DFT results

Calculations on the reaction Sc* + F* + Hdmae(g) → Sc(dmae)* + HF(g) (dmae = 2-dimethylaminoethoxide) at a top Sc atom (originally bonded to 5 F) on (100) ScF₃ at the fivefold site (in-plane supercell area: 1.62 nm2) with ωB97M-V//r2SCAN+rVV10 (remark: not checked against measurements; includes a rearrangement of the surface) yield a reaction energy of the ligand's uptake of -0.87 eV. Calculations on the reaction GaI2* + F* + HI(g) → GaI3* + HF(g) at the added Ga atom (originally bonded to 6 F) on GaF₃ (01-12) with one GaF₃ unit added (in-plane supercell area: 2.01 nm2) with RPBE//r2SCAN+rVV10 (remark: not checked against measurements; a state may be metastable) yield a reaction energy of the ligand's uptake of -0.14 eV. Calculations on the reaction Sn(dmae)2* + F* + Hdmae(g) → Sn(dmae)3* + HF(g) (dmae = 2-dimethylaminoethoxide) at a top Sn atom (originally bonded to 5 O and 1 F) on fluorinated rutile SnO₂(110) (9.3 F/nm²) (in-plane supercell area: 1.29 nm2) with rev-vdW-DF2//r2SCAN+rVV10 (remark: not checked against measurements; a ligand is more a radical than an anion; a state may be metastable; crowded by its periodic images; its electronic state is in doubt; sensitive to the slab's thickness) yield a reaction energy of the ligand's uptake of 0.01 eV. With RPBE//r2SCAN+rVV10, we obtain for the reaction Zr(PMe3)* + PMe3(g) → Zr(PMe3)2* at a top Zr atom (originally bonded to 6 F) on glassy ZrF₄ (in-plane supercell area: 1.39 nm2) (remark: not checked against measurements; a state may be metastable; one site of one small amorphous model) a reaction energy of the ligand's uptake of 0.71 eV. Calculations on the reaction Zr(OiPr)2* + F* + iPrOH(g) → Zr(OiPr)3* + HF(g) at a top Zr atom (originally bonded to 6 F; already out on the surface, 6.4 Å from its lattice site) on fluorinated monoclinic ZrO2(-111), with 18.0 F per nm² (in a rebuilt form of the surface, 1.33 nm² cell) with ωB97M-V//r2SCAN+rVV10 (remark: not checked against measurements; includes a rearrangement of the surface; the surface has many rebuilt forms, and lower ones may exist; the surface is metastable, as it has a lower form) yield a reaction energy of the ligand's uptake of 0.01 eV. Calculations on the reaction Hf* + F* + CH3OH(g) → Hf(OCH3)* + HF(g) at a top Hf atom (originally bonded to 6 F) on HfF₄(-111) surface (in-plane supercell area: 1.78 nm2) with RPBE//r2SCAN+rVV10 (remark: not checked against measurements) yield a reaction energy of the ligand's uptake of 0.26 eV. With r2SCAN+rVV10, we obtain for the reaction Sn(NH3)* + NH3(g) → Sn(NH3)2* at a top Sn atom (originally bonded to 6 F) on SnF4(001) (1.65 nm² cell) (remark: not checked against measurements) a reaction energy of the ligand's uptake of -1.03 eV. With ωB97M-V//r2SCAN+rVV10, we obtain for the reaction Al(CH3CN)* + CH3CN(g) → Al(CH3CN)2* at a top Al atom (originally bonded to 3 F and 3 O) on fluorinated α-Al2O3(0001), with 10.2 F per nm² (in a rebuilt form of the surface, 1.37 nm² cell) (remark: not checked against measurements; a state may be metastable; the surface has many rebuilt forms, and lower ones may exist) a reaction energy of the ligand's uptake of -0.96 eV. With r2SCAN+rVV10, we obtain for the reaction Cu(CF3COO)* + Cl* + CF3COOH(g) → Cu(CF3COO)2* + HCl(g) at a top Cu atom (originally bonded to 4 Cl) on CuCl₂(001) surface (in-plane supercell area: 1.67 nm2) (remark: not checked against measurements; a lower magnetic state may exist) a reaction energy of the ligand's uptake of 0.42 eV. With r2SCAN+rVV10, we obtain for the reaction Ni* + F* + CH3OH(g) → Ni(OCH3)* + HF(g) at a top Ni atom (originally bonded to 5 F) on NiF2(110) (1.20 nm² cell) (remark: not checked against measurements) a reaction energy of the ligand's uptake of -0.07 eV. Calculations on the reaction ZrH3* + F* + H2(g) → ZrH4* + HF(g) at a top Zr atom (originally bonded to 6 F) on β-ZrF4(-111) (1.80 nm² cell) with rev-vdW-DF2//r2SCAN+rVV10 (remark: not checked against measurements) yield a reaction energy of the ligand's uptake of 1.38 eV. With rev-vdW-DF2//r2SCAN+rVV10, we obtain for the reaction Al(NH2)* + F* + NH3(g) → Al(NH2)2* + HF(g) at a top Al atom (originally bonded to 6 F) on α-AlF₃(01-12) at the hexacoordinated surface site (in-plane supercell area: 1.92 nm2) (remark: not checked against measurements) a reaction energy of the ligand's uptake of 0.50 eV. Calculations on the reaction Hf(C2H5)* + F* + Zn(C2H5)2(g) → Hf(C2H5)2* + ZnF(C2H5)(g) at a top Hf atom (originally bonded to 6 F) on glassy HfOF₂ (in-plane supercell area: 1.39 nm2) with rev-vdW-DF2//r2SCAN+rVV10 (remark: not checked against measurements; a state may be metastable; one site of one small amorphous model) yield a reaction energy of the ligand's uptake of 1.04 eV. Calculations on the reaction Zn* + TMEDA(g) → Zn(TMEDA)* (TMEDA = tetramethylethylenediamine) at the added Zn atom (originally bonded to 5 F) on ZnF2(110) with one added ZnF2 unit (1.65 nm² cell) with rev-vdW-DF2//r2SCAN+rVV10 (remark: not checked against measurements) yield a reaction energy of the ligand's uptake of -2.51 eV. Calculations on the reaction Ga* + F* + SiBr4(g) → GaBr* + SiFBr3(g) at a top Ga atom (originally bonded to 3 N and 3 F) on GaN(0001) with three F for every four top Ga atoms (in-plane supercell area: 1.40 nm2) with ωB97M-V//r2SCAN+rVV10 (remark: not checked against measurements; the polar slab has an unscreened field) yield a reaction energy of the ligand's uptake of -1.23 eV. Calculations on the reaction Cu* + I* + CH4(g) → Cu(CH3)* + HI(g) at a top Cu atom (originally bonded to 3 I) on CuI(110) surface (in-plane supercell area: 1.52 nm2) with rev-vdW-DF2//r2SCAN+rVV10 (remark: not checked against measurements; includes a rearrangement of the surface) yield a reaction energy of the ligand's uptake of 2.61 eV. With HSE06-D3(BJ)//r2SCAN+rVV10, we obtain for the reaction YCl3(py)* + pyridine(g) → YCl3(py)2* (py = pyridine) at a top Y atom (originally bonded to 5 O) on bare bixbyite Y2O3(111) (1.94 nm² cell) (remark: not checked against measurements; a state may be metastable) a reaction energy of the ligand's uptake of -0.65 eV. With RPBE//r2SCAN+rVV10, we obtain for the reaction Sr* + PEt3(g) → Sr(PEt3)* at a top Sr atom (originally bonded to 7 F) on SrF₂(111) surface (in-plane supercell area: 1.29 nm2) (remark: not checked against measurements) a reaction energy of the ligand's uptake of 0.12 eV. With r2SCAN+rVV10, we obtain for the reaction Fe(hfac)2* + Hhfac(g) → Fe(hfac)3* + H* (on O) at a top Fe atom (originally bonded to 5 O) on α-Fe₂O₃ (01-12), clean surface (in-plane supercell area: 1.35 nm2) (remark: not checked against measurements; a state may be metastable; crowded by its periodic images) a reaction energy of the ligand's uptake of -2.02 eV. With rev-vdW-DF2//r2SCAN+rVV10, we obtain for the reaction Mg* + N2H4(g) → Mg(N2H4)* at a top Mg atom (originally bonded to 5 F) on MgF₂(110) surface (in-plane supercell area: 1.58 nm2) (remark: not checked against measurements) a reaction energy of the ligand's uptake of -1.94 eV. With RPBE//r2SCAN+rVV10, we obtain for the reaction Mg(SCH3)* + CH3SH(g) → Mg(SCH3)2* + H* (on O) at a top Mg atom (originally bonded to 5 O) on bare MgO(100) (1.41 nm² cell) (remark: not checked against measurements; a state may be metastable) a reaction energy of the ligand's uptake of 0.36 eV. Calculations on the reaction Cu* + THF(g) → Cu(THF)* at a top Cu atom (originally bonded to 3 Cl) on CuCl(110) surface (in-plane supercell area: 1.60 nm2) with rev-vdW-DF2//r2SCAN+rVV10 (remark: not checked against measurements; the whole slab distorted, so it may not be the real surface) yield a reaction energy of the ligand's uptake of -0.67 eV. Calculations on the reaction Hf(OiPr)2* + Cl* + iPrOH(g) → Hf(OiPr)3* + HCl(g) at a top Hf atom (originally bonded to 4 O and 3 Cl) on chlorinated monoclinic HfO₂(-111) surface at a Cl coverage of 9.2 nm⁻² (in-plane supercell area: 1.31 nm2) with rev-vdW-DF2//r2SCAN+rVV10 (remark: not checked against measurements; includes the strain of a crowded layer; may include a rearrangement of the surface) yield a reaction energy of the ligand's uptake of -0.02 eV. Calculations on the reaction Pb* + F* + HNMe2(g) → Pb(NMe2)* + HF(g) at a top Pb atom (originally bonded to 7 F) on β-PbF₂ (111) surface (in-plane supercell area: 1.35 nm2) with rev-vdW-DF2//r2SCAN+rVV10 (remark: not checked against measurements; may include a rearrangement of the surface) yield a reaction energy of the ligand's uptake of 1.73 eV.